Compound, Symmetry, Case, Method, Remark, Result
aqueous half-reaction [Cu(C3H4N2)2(H2O)4]²⁺ + e⁻ ⇌ [Cu(C3H4N2)2]⁺ + 4 H2O, -, "ligand, in any protonation state: imidazole", ωB97M-V/SMD//B3LYP-D4 with no outer waters and a literature proton hydration energy, this method missed its lab check; the method's mean absolute error on like measurements is 0.49 V, standard electrode potential vs SHE 0.92 V
heavily doped InP (F-43m) with 1.56% substitution of P by Si ([Si] = 3.1×10²⁰ cm⁻³), -, "ordered doping with neutral centers, lattice parameters constrained to undoped r2SCAN+rVV10 values, excluding spin-orbit coupling", TASK on r²SCAN geometries, not checked against measurements, "VBM shift upon doping, with host-core alignment 0.114 eV; fraction of spectral weight preserved at the valence band edge 83 %; Si contribution to the valence band maximum 5.6 %; doping-induced conduction band edge shift (aligned at the host cores) 0.040 eV; band-unfolding weight of the CBM state 98 %; Si contribution to the conduction band minimum 0.3 %"
clean (001) surface of C54-TiSi₂, -, "reaction MoCl5 → MoCl4* + Cl* at a full inhibitor layer of acetylacetone (enol) (bound by Hacac → C5H7O2* + H*; 2.6 per nm²), cell footprint 1.57 nm², gas pressure set to 10 Pa", transition-state theory on optB88-vdW//r²SCAN+rVV10, "not checked against measurements; an unconfirmed saddle; each molecule is taken to wait as the bound ion; its electronic state is in doubt; the adsorbed precursor is ionized, so this holds only at about one per cell; the inhibitors move aside, over an unknown barrier; the slab has a lower form; with estimated vibrations", "Arrhenius activation energy of the surface reaction starting from the adsorbed state at 400 °C 0.04 eV; log10 of the rate constant from the adsorbed state in s⁻¹ at 400 °C 10.4; log10 of the one-way (forward) rate per site in s⁻¹ at 400 °C, with no reverse reaction 4.1"
Ge, -, "Al-vacancy complex (VGe–AlGe), experimental lattice constants, q = -3", DFT (r2SCAN), -, mean Bader charge on 6 Ge atoms at 2.7 Å from the defect centre -0.24 e; mean Bader charge on 5 Ge atoms at 4.2 Å from the defect centre -0.04 e; mean Bader charge on 6 Ge atoms at 4.8 Å from the defect centre 0.00 e
bare Mo(110) versus amorphous SiO2 with 4.1 OH per nm², -, "initial uptake of MoCl5 after the inhibitor 1-hexyne (100 Pa; a layer with a one-molecule gap in each cell wherever it stays), precursor at 10 Pa", transition-state theory on rev-vdW-DF2//r²SCAN+rVV10 (no better than guessing on published processes), "this method missed its lab check on sticking probabilities; first steps on ideal surfaces, not a film's selectivity; one patch of a glass that a learned potential made; the limits are for a further step that takes 1 s or no time; the slab has a lower form; this approach missed its lab check on selectivity; uptake on Mo(110) is rough; uptake on SiO2 may be too low", lower limit of log10 of the uptake-rate ratio Mo(110)/SiO₂ at 550 °C -4.4; upper limit of log10(R_Mo(110)/R_SiO₂) for uptake at 550 °C -1.5
Ag2 Ge2 Sr1, I4/mmm, -, r²SCAN + Boltzmann transport, this method missed its lab check, electron-phonon resistivity at 295 K along [100] 15.8 μΩ-cm; phonon-limited electrical resistivity along c at 295 K 9.15 μΩ-cm; orientationally averaged phonon-limited resistivity at 295 K 12.7 μΩ-cm
Ir, -, "Si-vacancy complex (VIr–SiIr), ground-state configuration along the migration path", RPBE, the same calculation in PBEsol missed its lab check, minimum principal component of the elastic dipole tensor (positive = expansive) -15.0 eV; intermediate eigenvalue of the elastic dipole tensor (positive for lattice expansion) -13.9 eV; largest eigenvalue of the defect force-dipole tensor (positive when the defect expands the lattice) -13.7 eV
surface reaction Si₂H₆(a) → SiH₃SiH₂(a) + H(a) on the Si termination of hexagonal MoSi₂(101̄1), -, -, harmonic transition-state theory on RPBE//rev-vdW-DF2, "the saddle is mainly another motion than the bond's breaking; the reactant is unbound in this method, so this means little", decadic logarithm of the forward rate coefficient in s⁻¹ at 200 °C 7.8; decadic logarithm of the forward rate coefficient in s⁻¹ at 300 °C 8.5; decadic logarithm of the forward rate coefficient in s⁻¹ at 400 °C 9.0
a Ga dangling bond (backed by three N) with added Cl near the interface of Al2O3 on Al0.25Ga0.75N(0001), -, "0.8 Å into the Al0.25Ga0.75N from interface 1, the Ga face, (0001), of Al0.25Ga0.75N against Al2O3", hybrid DFT (HSE06), "one site in one model; the site was built around H, so may be tight; a lower structure may be missing; not checked against measurements", "reaction energy ΔE of passivation by atom exchange with Cl₂ molecules, for a Fermi level in the middle of the Al₀.₂₅Ga₀.₇₅N band gap (ΔE < 0 if exothermic) -0.47 eV; passivation reaction energy (negative if exothermic) from HCl, releasing 1/2 H2 (Fermi level at mid-gap of Al0.25Ga0.75N) 0.51 eV"
cyclo[CCCH₂CH₂CH(O)CH]_ad → CCH₂CH₂CH(O)CHC_ad on the (110) surface of W, -, -, rev-vdW-DF2, this method missed its lab check, "ETS − EIS, with the adsorbed reactant as initial state 0.80 eV"
"HCl adsorbed on hydroxylated β-Ga2O3(010), with 5.8 terminal OH and 5.8 bridging OH per nm²", -, "coverage 0.73 per nm², intact", ωB97M-V//r²SCAN+rVV10, "not checked against measurements; at best metastable, as a reacted form is lower in r2SCAN+rVV10", "adsorption energy, negative when adsorption is favourable -0.41 eV"
gaseous SnCl3(OSiH3), -, name: trichloro(siloxo)tin, ωB97M-V//ωB97X-D3(BJ), the ion is at best metastable, energy of the optimised cation relative to the vertically ionised molecule -0.74 eV
gas-phase electron-impact dissociative ionization SrS + e⁻ → S⁺ + Sr + 2e⁻, -, -, CCSD(T)//ωB97X-D3(BJ), not checked against measurements, thermochemical onset at 0 K 13.56 eV
reaction Ru(CH2CHCHCH2)(PhEt)(g) + 24 N2O(g) → Ru(s) + 12 CO2(g) + 8 H2(g) + 24 N2(g), -, PhEt: ethylbenzene, ωB97M-V with measured sublimation enthalpies, this method missed its lab check, ΔrH(298 K) -72.42 eV
"the aqueous conversion of [Ta(C4H4O5)(OH)3(H2O)] (distorted octahedral, singlet, ligand bound by 1 alcohol O and 1 carboxyl O, protonated at carboxyl O) to [Ta(C4H4O5)(OH)3] (octahedral, singlet, ligand bound by 1 alcohol O and 2 carboxyl O, protonated at carboxyl O)", -, "balanced by liquid water; ligand, in any protonation state: L-malate", LC-ωPBE-D3(BJ)/SMD//B3LYP-D4 with no outer waters, not checked against measurements, ΔG° at 25 °C -4.3 kJ mol⁻¹
gaseous TiFCl⁻, -, anion of: chlorofluorotitanium, ωB97M-V//ωB97X-D3(BJ), a ground state's spin is unsure, lowest-energy spin multiplicity 2
CH₂CCH* + O* → CH₂CC* + OH* on Cu(111), -, -, optB88-vdW//rev-vdW-DF2, not checked against measurements, "reaction energy E_rxn, non-interacting separate adsorbates -0.19 eV"
MoOBr(ads) → MoO(ads) + Br(ads) on the Mo(321) surface, -, -, optB88-vdW//rev-vdW-DF2, this method puts whole depositions too far uphill, "reaction energy E_rxn, non-interacting separate adsorbates -0.37 eV"
He + Hf system (two neutral atoms in free space), -, "lowest-lying state found, measured from the free-atom dissociation limit", scalar-relativistic PBE0, "not checked against measurements; lacks spin-orbit coupling, which matters here", interaction energy at a separation of 3.25 Å 0.050 eV
a-HfO₂ with an areal fluorine density of 6.7×10¹⁴ cm⁻², -, "reaction Hf* + 4 F* + 3 Si(CH3)3(OCH3)(g) → Hf vacancy + HfF(OCH3)3(g) + 3 SiF(CH3)3(g) at a top Hf atom (originally bonded to 5 F and 1 O), in-plane supercell area: 1.19 nm2", rev-vdW-DF2//r²SCAN+rVV10, "r2SCAN+rVV10 missed its lab check on which materials etch; one patch of a glass that a learned potential made; the surface is metastable, as it has a lower form", overall energy of reaction per atom etched 3.13 eV
beta-Si₃N₄, -, "Mg incorporated on the Si sublattice (MgSi), defect charge -2, conc. 1E20 cm-3, w/o free-carrier scattering, directional avg.", PBEsol (partly with r²SCAN force constants) + T-matrix and Boltzmann transport, the same calculation in r2SCAN missed its lab check on dopants that give free carriers; this method makes the pure crystal's conductivity far too high, lattice thermal conductivity κL at 300 K in the mass-only approximation for defect scattering 162 W/(m·K)
gas-phase ion-pair formation e⁻ + 1-C4F8 → CF2CFCF2CF2⁺ + F⁻ + e⁻, -, parent molecule: octafluoro-1-butene, r²SCAN-D4//ωB97X-D3(BJ), not checked against measurements, thermochemical onset at 0 K 10.40 eV
gaseous BH3(py), -, name: trihydrido(pyridine)boron, ωB97M-V//ωB97X-D3(BJ), -, energy of the optimised cation relative to the vertically ionised molecule -1.22 eV; anion relaxation energy (E_relaxed − E_neutral geometry) -0.17 eV
"H₂O₂/hydroxylated anatase TiO₂(001), terminal OH density 4.7 nm⁻²", -, "adsorbed without dissociation, 0.78/nm²", r²SCAN+rVV10, the real surface's reconstruction is left out, "surface preparation energy (distortion to the adsorption geometry) 0.30 eV; adsorbate preparation energy 0.03 eV; interaction energy of the strained adsorbate and surface in the distortion/interaction analysis -1.10 eV; ΔEc,nl on adsorption (nonlocal dispersion term) -0.18 eV; zero-point energy change upon adsorption (ΔZPE) 0.08 eV; highest harmonic vibrational frequency of the adsorbate 3702 cm^-1"